HSE06 gives copper on the titanium site in anatase TiO2 in I4_1/amd (lowest formation energy configuration for each q) (remark: the supercell may bias an open shell's anisotropy; not checked against measurements) a change in formation energy at a hydrostatic volume change of -1.5% (charge -2, Fermi level at the valence band top) of 59 meV, a change in formation energy at -2% biaxial strain in the (001) plane (charge -2, Fermi level at the valence band top) of 197 meV and a change in formation energy at -1% strain under uniaxial stress along [100] (charge -2, Fermi level at the valence band top) of 45 meV. PBEsol gives the band of the bend of GeH bonded to three Ge (2 modes per cell) at the reacting site before the step AsH3(g) → AsH2* + H* (at two bonded surface atoms (bare Ge and bare Ge)) on otherwise hydrogen-covered germanium (110) face (cell area 1.4 nm²) a harmonic wavenumber (intensity-weighted mean) of 545 cm-1. optB88-vdW//rev-vdW-DF2 predicts that AlCl2I* → AlCl2* + I* on the Al-terminated Al3Ta(110) surface (remark: this method puts whole depositions too far uphill) has a reaction energy (each species adsorbed separately) of 0.36 eV. TASK gives an O vacancy with added NH near the interface of amorphous Al2O3 on bixbyite In2O3(001) (0.0 Å deep in bixbyite-phase In2O3, relative to interface 1) (remark: one site in one model; shallow levels aren't counted) a stable charge across the gap of bixbyite In2O3 of 0.00 e. ωB97M-V/SMD//B3LYP-D4 gives Al-Sb bond oxidation in an aqueous medium with H2O2 as the oxidizing agent (AlSb represented by an Al(OH)2(H2O)-SbH2 cluster) (microsolvated by 3 additional H2O, c(etchant) = 1 mol/L, oxidation in multiple steps) (remark: this method missed its lab check; includes the metal's uptake of water; the metal may hold too few waters) an electronic energy of the product complex relative to the separated reactants of -496.8 kJ/mol. r2SCAN molecular dynamics predicts that one impact of a neutral 14 eV Ar atom on graphite(0001) surface (approach at 45° from perpendicular, extrapolated incoming path passing two first-layer C atoms at 1.47 and 0.92 Å, target temperature 0 K, depth increasing inward from the highest host atom) (remark: one trajectory, not a mean) has a distance from the projectile to its nearest atom (at 1.3 fs) of 3.48 Å, a distance from the projectile to its nearest atom (at 9.2 fs) of 3.07 Å, a distance from the projectile to its nearest atom (at 17.2 fs) of 2.71 Å, a distance from the projectile to its nearest atom (at 25.4 fs) of 2.26 Å, a distance from the projectile to its nearest atom (at 34.8 fs) of 2.02 Å and a distance from the projectile to its nearest atom (at 46.1 fs) of 2.26 Å. B2GP-PLYP-D3(BJ)//ωB97X-D3(BJ) predicts that gas-phase dissociative attachment (e + SnCl2(OH) → OH⁻ + SnCl2) (remark: not checked against measurements) has a thermochemical threshold energy at 0 K of 0.03 eV. r2SCAN predicts that monoclinic Hf0.5Zr0.5O2, space group P21/c, doped with thulium (18.8% of cation sites) and containing 4.69% compensating oxygen vacancies (stress-free, Hf13Zr13Tm6O61 SQS supercell, one configuration) (remark: not checked against measurements) has a mean optical permittivity of 4.48. r2SCAN ΔSCF on r2SCAN+rVV10 geometries gives a C atom (bonded to 3 H and N; one of 4 alike) of intact adsorbed SiMe2(NMe2)2 on bare TiN(100) (coverage 0.86 per nm²) (remark: not checked against measurements) an initial-state part of the C 1s shift (relative to C bonded to 3 H and N in gaseous SiMe2(NMe2)2, after adding the adsorbate-free surface's work function) of 1.01 eV. DD-r2SCAN predicts that bismuth on the gallium site in monoclinic Ga2O3 (lowest formation energy configuration for each q) (remark: not checked against measurements) has a lowest principal value of the elastic dipole (positive if it expands the crystal) (charge +2, Fermi level at the valence band top) of 10.2 eV, a middle principal value of the elastic dipole (positive if it expands the crystal) (charge +2, Fermi level at the valence band top) of 14.0 eV and a highest principal value of the elastic dipole (positive if it expands the crystal) (charge +2, Fermi level at the valence band top) of 14.6 eV. HSE06 gives a germanium dangling bond with two O back-bonds and one Ge back-bond near the GeO2/Ge(001) interface (model no. 2) (1.2 Å from interface 1 on the amorphous GeO2 side) (remark: one site in one model; a metastable level; this method missed its lab check) a transition level above valence band of Ge (+1/0) of 0.62 eV and a transition level above valence band of Ge (0/-1) of 0.38 eV. r2SCAN+rVV10 predicts that rutile TiO2 with 2 Y_Ti and 1 V_O per 24-f.u. cell (energetically preferred among sampled configurations, mechanically free, P1 structure) (remark: not checked against measurements; the rutile cell can't hold a distortion that may lower it) has a mean bond length of Ti of 1.936 Å, a shortest bond of Ti of 1.758 Å, an effective coordination number of Ti of 5.5, a largest displacement of Ti from its ideal site of 0.41 Å, a mean bond length of Y of 2.220 Å and a shortest bond of Y of 2.178 Å. PBE0-D3(BJ) gives gaseous Ir(iPr-fmd)3 (iPr-fmd: N,N'-diisopropylformamidinato) a shortest Ir-N distance (centre to ligand) of 2.067 Å, a longest Ir-N distance (centre to ligand) of 2.094 Å, an intrinsic atomic orbital charge on the central Ir of 0.97 e and a Bader charge on the central Ir of 1.29 e. B2GP-PLYP-D3(BJ)//ωB97X-D3(BJ) predicts that the gas-phase dissociative electron attachment e⁻ + Se(SiH3)2 → Se(SiH3) + SiH3⁻ (remark: not checked against measurements) has a thermochemical threshold energy at 0 K of 2.01 eV. r2SCAN + transition-state theory with r2SCAN vibrations predicts that Al3Y in P63/mmc (0.2 at.% excess Y) (remark: this method missed its lab check on diffusion in compounds; a lower path may exist) has a Arrhenius activation energy at 300 °C of the net-transport (not tracer) diffusivity of Y (in the basal plane) of 2.55 eV, a log10 of the net-transport (not tracer) diffusivity of Y in cm²/s at 100 °C (in the basal plane) of -37.2, a log10 of the net-transport (not tracer) diffusivity of Y in cm²/s at 300 °C (in the basal plane) of -25.2, a log10 of the net-transport (not tracer) diffusivity of Y in cm²/s at 400 °C (in the basal plane) of -21.9, a prefactor of the net-transport (not tracer) diffusivity of Y (in the basal plane) of 0.002 cm²/s and an activation volume of the net-transport (not tracer) diffusivity of Y (in the basal plane) of 0.49 atomic volumes. r2SCAN+rVV10//rev-vdW-DF2 gives adsorbed Mo(C2H4)I3 on Mo(110) (remark: the same calculation in rev-vdW-DF2 missed its lab check; some starts fell apart, so it may be short-lived) a formation energy (against Mo(s), CH4(g), HI(g) and H2(g)) of -5.98 eV. HSE06 on r2SCAN geometries gives an In atom (with a share of the trapped electrons; neighbours O at 2.19, 2.21, 2.35 and 2.39 Å; nearest metal Ga at 2.83 Å; 3.14 Å from the defect) at interstitial H (charge -1; as a hydroxyl; nearest metals Ga at 2.5 Å, Ga at 2.6 Å, Ga at 2.6 Å, In at 2.9 Å and In at 2.9 Å) in amorphous In-Ga-Zn oxide (In:Ga:Zn = 2:3:1) (remark: such values missed their lab check, which had only other elements; a learned potential made the glass; it may ionize in a larger cell; metals trap two of the electrons, and in HSE06 such forms are almost never as stable as charge +1; the sign means little, as η is near 1) a quadrupole coupling C_Q of ¹¹⁵In of 302 MHz and a field-gradient asymmetry η of 0.99. r2SCAN+rVV10 predicts that the reaction O-WCl4* + SiH4 → O-WHCl3* + SiH3Cl (ligand swap with a co-reactant; following O-H* + WCl5 → O-WCl4* + HCl; the grafted W is bonded to one O and one OH of the surface) on α-cristobalite SiO2(101) with 4.9 Q3 silanols (single Si-OH) per nm² (1.63 nm² surface cell) (remark: not checked against measurements) has an adsorption energy before reaction (negative if bound) of -0.30 eV, a reaction energy (from the separated reactants to the separated products) of 0.30 eV, a reaction energy (from the separated reactants to the separated products, at the best site found) of 0.22 eV, a reaction energy (from the separated reactants to the adsorbed products, before desorption) of -0.10 eV and a desorption energy of the gaseous product of 0.41 eV. r2SCAN gives the peroxide state of self-trapped holes (charge +2) in amorphous Ga-Zn oxide with cation ratio Ga:Zn = 1:1 (charge +2, as a peroxide ion, with O bonded to Zn at 2.00 Å, Zn at 2.07 Å, and O bonded to Zn at 1.94 Å, Zn at 1.95 Å) (remark: a learned potential made the glass; the holes would rather be in the valence band) a O-O bond length of 1.503 Å, a highest harmonic wavenumber of the defect's atoms, with the host held of 836 cm-1 and a mean Bader charge of that O of -0.70 e. optB88-vdW//rev-vdW-DF2 predicts that CH3N(CH3)CHC(CH2)O(a) → CH3N(CH2)CHC(CH2)O(a) + H(a) on the Cu(111) facet (remark: not checked against measurements) has a reaction energy (each species adsorbed separately) of 0.51 eV. r2SCAN-D4/SMD//B3LYP-D4 with no outer waters predicts that the aqueous equilibrium [Cu(SO4)(H2O)5] + SO4²⁻ ⇌ [Cu(SO4)2(H2O)4]²⁻ + H2O (ligand, in any protonation state: sulfate) (remark: the same calculation in ωB97M-V/SMD missed its lab check; the method's mean absolute error on like measurements is 8.8 log units) has a log10 of the binding constant at 25 °C of 9.9. TASK on r2SCAN geometries gives ZnO (P63mc) with Br on 6.25% of the O sites (2.6×10²¹ cm⁻³) (periodic array of neutral dopants, at the undoped r2SCAN lattice, no spin-orbit coupling) (remark: the same calculation in HSE06 missed its lab check) a calculated change in the band gap (undoped host with as many electrons in jellium) of -0.145 eV, a rise of the absorption edge (undoped host with as many electrons in jellium) of 1.833 eV, an optical effective mass (undoped host with as many electrons in jellium) of 0.556 m_e and a unscreened plasma energy (undoped host with as many electrons in jellium) of 2.56 eV. ωB97M-V//ωB97X-D3(BJ) predicts that gaseous Ba(OH) (name: hydroxobarium) has a Ba 6s share of the orbital emptied by vertical ionization of 90 %, a share of the orbital emptied by vertical ionization that lies outside the free atoms' occupied shells of 10 % and a root-mean-square radius of the orbital emptied by vertical ionization of 2.8 Å. transition-state theory on rev-vdW-DF2//r2SCAN+rVV10 predicts that MoF6 adsorbed on a full inhibitor layer of acetylacetone (enol) (bound by Hacac → C5H7O2* + ½ H2; 2.7 per nm²), less one molecule per cell, on bare (110) face of tungsten (1.48 nm² supercell) (remark: not checked against measurements; with estimated vibrations) has a Arrhenius activation energy of molecular desorption (400 °C) of 3.07 eV, a log10 of the rate constant of molecular desorption in s⁻¹ (250 °C) of -13.0, a log10 of the rate constant of molecular desorption in s⁻¹ (400 °C) of -6.4 and a log10 of the rate constant of molecular desorption in s⁻¹ (550 °C) of -2.2. r2SCAN predicts that nitrogen on the carbon site complexed with fluorine on the carbon site in 4H-SiC (4H polytype, charge 0, C1 symmetry, atom: the defect's F, with 2 Si as neighbours) has a single-atom (Einstein) wavenumber (stiffest axis, with all other atoms held) of 622 cm-1, a single-atom (Einstein) wavenumber (middle axis, with all other atoms held) of 387 cm-1 and a single-atom (Einstein) wavenumber (softest axis, with all other atoms held) of 257 cm-1. RPBE//rev-vdW-DF2 predicts that atomic H adsorbed on Ir(111) precovered with 2.9 CH2CHCH2 per nm² (1.03 nm² cell) (remark: the same calculation in rev-vdW-DF2 missed its lab check on clean surfaces) has a formation energy (against H2(g)) of -0.26 eV and a change in adsorption energy from the clean surface (positive if weaker) of 0.11 eV. unimolecular rate theory on PBE0-D3(BJ) predicts that gaseous Al(CH2CHCH2)(C2H5)2 (10 Pa in a N2 background of 100 Pa) (remark: the same calculation in ωB97M-V missed its lab check on main-group rates) has a log10 of an upper bound on the total one-step unimolecular decomposition rate in s⁻¹ (100 °C) of -6.2, a log10 of an upper bound on the total one-step unimolecular decomposition rate in s⁻¹ (200 °C) of -2.1, a log10 of an upper bound on the total one-step unimolecular decomposition rate in s⁻¹ (300 °C) of 0.5, a log10 of an upper bound on the total one-step unimolecular decomposition rate in s⁻¹ (400 °C) of 2.4 and a temperature at which an upper bound on the total one-step unimolecular decomposition rate reaches 0.01 s⁻¹ of 205 °C. r2SCAN-D4//PBE0-D3(BJ) predicts that the gas-phase reaction CH3CH(CH3)CHC(CH3)CH3 → Hdmpd + H2 (Hdmpd: 2,4-dimethyl-1,3-pentadiene) (remark: not checked against measurements) has a reaction enthalpy at 298 K of 113.5 kJ/mol. rev-vdW-DF2//r2SCAN+rVV10 gives MeOH adsorbed on fluorinated monoclinic HfO2(-111), with 18.3 F per nm² (coverage 0.76 per nm², intact) (remark: not checked against measurements; the surface is metastable, as it has a lower form; a bond of the surface opens) an adsorption energy (negative if bound) of -1.13 eV. r2SCAN+rVV10 predicts that the ligand transfer F* + AlCl3 → Cl* + AlFCl2, which hands Cl to a top Zn atom (originally bonded to 4 F and 1 O) on fluorinated ZnO(10-10) in the wurtzite structure, 11.9×10¹⁴ F/cm² (1.34 nm² surface cell) (remark: not checked against measurements; other bonds change too; the surface is metastable, as it has a lower form) has a reaction energy (from the separated reactants to the separated products) of -0.77 eV, a reaction energy (from the separated reactants to the adsorbed products, before desorption) of -3.54 eV and a desorption energy of the gaseous product of 2.77 eV. PBE0-D3(BJ) predicts that the gas-phase reaction SiH2(NHtBu)2 + H2O → SiH2(NHtBu)(OH) + tBuNH2 (remark: not checked against measurements; the barrier from the reactants' complex may be much higher) has an activation enthalpy at 298 K (one step, from separated reactants) of 63.4 kJ/mol and an activation entropy at 298 K and 1 bar (one step, from separated reactants) of -159 J/(mol K). HSE06 gives Ni on Si's site in diamond cubic Si in Fd-3m (charge -2, spin 1, about C3v symmetry, nucleus: Si with 4 Si at 2.36 to 2.37 Å, 3.8 Å from the atom with the most spin, mean of 6 alike) a net spin on the atom (in its Voronoi cell) of 0.032 electrons, a net s spin on the atom (in its PAW sphere) of 0.003 electrons, a net p spin on the atom (in its PAW sphere) of 0.006 electrons and a net d spin on the atom (in its PAW sphere) of 0.003 electrons.